According to r²SCAN, monoclinic CmS2 (space group P2_1/c) has a m_h* (∥ c) of 0.24 m_0, a b-axis hole effective mass of 0.47 m_0 and a hole eff. mass (a direction) of 6.8 m_0.
According to r²SCAN, η-UO3 has a shear modulus of 49.4 GPa, a modulus of elasticity in tension of 125 GPa, a Poisson's ratio σ of 0.26, a density of 8.80 g/cm^3, an incompressibility K of 86.8 GPa and a universal anisotropy of 0.74. Experimentally, it has a density of 8.85 g/cm³ (η, X-ray).
According to r²SCAN+U, monoclinic Mg2Ta2VO8 (space group C2/c) has a b-axis hole effective mass of 5.5 m_0 and a m_h* (∥ c) of 29 m_0.
According to r²SCAN, monoclinic Y10Al4Ge11 (space group C2/m) has a Fermi-level DOS projected onto Y 4d orbitals (per eV per Y atom) of 0.69, a Fermi-level DOS projected onto Al 3p orbitals (per eV per Al atom) of 0.17, a Fermi-level DOS projected onto Ge 4s orbitals (per eV per Ge atom) of 0.026 and a Fermi-level DOS projected onto Ge 4p orbitals (per eV per Ge atom) of 0.20.
At the r²SCAN level, orthorhombic CaNiSi2 (space group Cmcm) shows an average Bader volume of Ca of 12.7 Å^3, an average Bader volume of Ni of 15.8 Å^3 and an average Bader volume of Si of 19.1 Å^3.
At the r²SCAN+rVV10 level, monoclinic C16H14O6Zn (space group P2_1) shows a shear modulus of 9.8 GPa, a modulus of elasticity in tension of 25.2 GPa, a Poisson's ratio σ of 0.29, a density of 1.84 g/cm^3, an incompressibility K of 18.1 GPa and a universal anisotropy of 4.8.
At the r²SCAN level, tetragonal LuNiOsSi2 (space group I-4m2) shows a σ_abs/V for a small spherical nanoparticle in water at λ = 400–700 nm of 19 μm²/μm³ and a σ_abs/V for a small spherical nanoparticle in water at λ = 700–1350 nm of 5.0 μm²/μm³.
According to r²SCAN, monoclinic K4Ba3PaO8 (space group C2/m) has a formation energy relative to the convex hull of 69 meV/atom, an E_coh per atom of 4.90 eV per atom, a density of 4.87 g/cm^3 and an E_form (SOC) of -2.497 eV per atom.
According to r²SCAN+SOC, triclinic C13H12MnN8 (space group P-1) has a magnetic anisotropy constant K of 0.016 MJ/m³ and a magnetocrystalline energy of 0.034 meV per magnetic atom.
According to r²SCAN, triclinic YPdF6 (space group P-1) has a calculated electronic band gap of 1.02 eV.
At the r²SCAN+rVV10 level, tetragonal Y8InSe4 (space group I4/m) shows a Fermi-level DOS projected onto Y 4d orbitals (per eV per Y atom) of 0.66, a Fermi-level DOS projected onto In 5s orbitals (per eV per In atom) of 0.014, a Fermi-level DOS projected onto In 5p orbitals (per eV per In atom) of 0.18 and a Fermi-level DOS projected onto Se 4p orbitals (per eV per Se atom) of 0.056.
At the r²SCAN shifted to the HSE06 gap level, CoAs2 (space group Pbca) shows a refractive index at 589 nm for light polarized along a of 5.22, a refractive index n along [010] at λ = 589 nm of 5.23 and a real part of the refractive index for E ∥ c at 589 nm of 5.74.
At the HSE06 level, monoclinic UI3Cl (space group C2/m) shows a calculated direct gap E_g^dir of 2.06 eV.
At the r²SCAN+U level, triclinic Co3NbO8 (space group P1) shows an effective mass of holes at 10° to the a-axis of 3.9 m_0, a m_h* (10° from b*) of 6.4 m_0 and a hole eff. mass (11° from c) of 11 m_0.
At the r²SCAN level, orthorhombic BaInAl (space group Pnma) shows a Fermi-level DOS projected onto Ba 5d orbitals (per eV per Ba atom) of 0.12, a Fermi-level DOS projected onto In 5s orbitals (per eV per In atom) of 0.024, a Fermi-level DOS projected onto In 5p orbitals (per eV per In atom) of 0.11 and a Fermi-level DOS projected onto Al 3p orbitals (per eV per Al atom) of 0.11.
At the r²SCAN level, tetragonal LiAcMgPt2 (space group I-4m2) shows a reflection dip wavelength λ_dip of 430 nm and a dip reflectance of 42 %.
At the r²SCAN level, orthorhombic TiV2Ru (space group Immm) shows an imaginary part of the interband dielectric function at 0.5 eV of 29, an imaginary part of the interband dielectric function at 0.75 eV of 27, an imaginary part of the interband dielectric function at 1 eV of 31, an imaginary part of the interband dielectric function at 1.25 eV of 40, an imaginary part of the interband dielectric function at 1.5 eV of 34 and an imaginary part of the interband dielectric function at 2 eV of 33.
According to r²SCAN, tetragonal Y2Cu2Sb (space group P4/mbm) has a shortest Cu–Cu distance of 2.43 angstrom, a d_NN(Cu–Sb) of 2.87 angstrom and a d_NN(Y–Cu) of 2.95 angstrom.
At the r²SCAN level, LaPt3Al6 (space group P21/m) shows a V_zz at the La nucleus of 5.00 ×10²¹ V/m², an electric field gradient asymmetry η at the lanthanum nucleus of 0.53, a size of the La NMR quadrupolar coupling C_Q of 24.9 MHz and a highest-frequency La NQR line of 5.18 MHz.
According to r²SCAN+U, tetragonal FrLiWO4 (space group I-4) has an average Bader charge of Fr of 0.92 e, an average Bader charge of Li of 0.90 e, an average Bader charge of W of 2.97 e and an average Bader charge of O of -1.20 e.
At the r²SCAN+rVV10 level, orthorhombic AuZnBi (space group Cmcm) shows a ΔH_f of -0.04 eV per atom.
At the r²SCAN+rVV10 level, monoclinic Ba3CeTh2P6 (space group C2/m) shows a calculated electronic band gap of 0.69 eV.
At the r²SCAN shifted to the HSE06 gap level, ZnH4C4O4 (space group C2) shows a refractive index at 12° from [001] at a wavelength of 589 nm of 1.52, a refractive index n along [010] at λ = 589 nm of 1.57 and a principal refractive index at 589 nm (31° from a) of 1.68.
According to r²SCAN, hexagonal PrIr3B2 (space group P6/mmm) has a Fermi-level DOS projected onto Pr 5d orbitals (per eV per Pr atom) of 0.71, a Fermi-level DOS projected onto Ir 5d orbitals (per eV per Ir atom) of 0.37 and a Fermi-level DOS projected onto B 2p orbitals (per eV per B atom) of 0.14.